First-principles data

Calculations on a La–Si defect pair (La_Hf–Si_Hf) in o-HfO2 (Pca21, orthorhombic) with HSE06 (remark: the host may rearrange around La_Hf–Si_Hf(+2); the host may rearrange around La_Hf(+1)) yield an Eb for La_Hf¹⁺ + Si_Hf¹⁺ ⇌ (La_Hf-Si_Hf)²⁺ (positive = bound) of 0.50 eV.